Simulation summary

* cubic MgNbRuIr [F-43m], neutral magnesium-on-niobium antisite defect, 32-atom cell: hybrid DFT (HSE06) computed energy gap between occupied and unoccupied states 0.000 eV
* merenskyite (PdTe2), chlorine atom occupying a tellurium lattice site, 1 in 36: DFT (PBEsol) electronic density of states near the Fermi level (within about 0.4 eV) 0.475 states/eV per atom
* trigonal Sc6PtSn2 [P31m], neutral interstitial platinum, 27-atom cell: DFT (r2SCAN) electronic density of states near the Fermi level (within about 0.4 eV) 0.985 states/eV per atom
* Zr4NbN4 [I4/m]: PBEsol+DMFT computed E_gap 0.0 eV
* NbW3CN3 [P-6m2], Mo substituting for W, 1 in 9: r²SCAN+rVV10 electronic density of states near the Fermi level (within about 0.4 eV) 0.337 states/eV per atom
* L12 Pt3Sn [Pm-3m], yttrium atom occupying a tin lattice site, 1 in 8: DFT (PBEsol) substitution energy E_sub -2.3 eV
* Ni4Cu3Zn [I4/mmm], (100) surface, 7.9 Å film: HISS (remark: doubtful: the cells may be in different spin or electronic states, so their differences needn't come from the stated change) work function Φ 4.8 eV
* Ta4Nb3N7 [P-6m2]: N12 ΔHf -1.1 eV atom⁻¹
* tetragonal ordered Mg0.75Zn0.25O [P4/nmm], (100) face, 6.0 Å film: HISS computed E_gap 3.5 eV
* monoclinic MnAg4Au4Cu2 [Cm]: HISS electronic density of states near the Fermi level (within about 0.4 eV) 0.221 states/eV per atom, spin polarisation near the Fermi level -4.59 %, maximum local spin moment 4.598 μB
* tetragonal Ba2Ag4InSn3 [P-4m2], neutral indium-on-barium antisite defect, 30-atom cell, from the pure elements: BEEF-vdW (remark: doubtful: it includes the strain energy of another functional's geometry) defect formation energy 2.4 eV
* orthorhombic Sc2LiAgHf2Se8 [Imm2]: DFT (r2SCAN) effective mass of electrons 0.44 mₑ
* tetragonal ordered Cd0.5Hg0.5Se [I-42d], bismuth atom occupying a selenium lattice site, 1 in 16: DFT (r2SCAN) substitution energy E_sub 2.0 eV
* orthorhombic BaYNO [Pca21]: DFT (r2SCAN) mean atomic volume 21 Å³ per atom
* trigonal HfZrCTe [P-3m1], (11-20) face, 3.5 Å film: DFT (r2SCAN) surface energy γ 1.2 J/m²
* orthorhombic Co5Ni6Cu [Cmmm]: DFT (r2SCAN) electronic density of states near the Fermi level (within about 0.4 eV) 0.837 states/eV per atom, spin polarisation near the Fermi level -68.91 %, maximum local spin moment 2.006 μB
* monoclinic Ba3Ga2 [C2/c], (110) face, 6.1 Å film: optPBE-vdW work function Φ 2.5 eV
* rhombohedral CaZnSbH [R3m], (11-20) face, 8.6 Å film: SevenNet-l3i5+D3(BJ) (machine-learned potential) surface energy γ 0.7 J/m²
* tetragonal Rb2MoOBr5 [I4mm], tantalum atom occupying a molybdenum lattice site, 1 in 4: DFT (PBEsol) net spin magnetisation per cell 3 μB, maximum local spin moment 0.437 μB
* rhombohedral Sc4RuCu2Ga [R-3m], (10-10) face, 5.3 Å film: DFT (PBEsol) electronic density of states near the Fermi level (within about 0.2 eV) 0.788 states/eV per atom
* monoclinic BiTe2 [C2/m], neutral bismuth-site vacancy (site 1 of 2), 36-atom cell, Te-rich: rVV10 (remark: doubtful) defect formation energy 1.2 eV
* Sc2NiAs [Amm2], (010) surface, 9.1 Å film: DFT (r2SCAN) surface energy γ 1.7 J/m²
* orthorhombic YIrGe [Pnma], (110) face, 7.2 Å film: hybrid DFT (HSE06) work function Φ 3.8 eV
* YSc2In3Te6 [C2/m], Pb substituting for In (site 2 of 2), 1 in 9: DFT (r2SCAN) computed energy gap between occupied and unoccupied states 0.000 eV